With r²SCAN+D3(BJ), we obtain for the (11-20) face of AlB2P2As (#156) (slab thickness = 3.5 Å) an ionization potential of 5.86 eV.